1. the product complex of the gas-phase ligand exchange WO(CH3)3Cl + Al(CH3)3 → WO(CH3)4 + Al(CH3)2Cl, singlet: ωB97X-V additional inter-reactant O–Al bond distance 1.86 Å, bond order (Mayer) of the additional O···Al bonding interaction between the reactants 0.67, Hirshfeld partial charge summed over the first reactant's atoms 0.01 e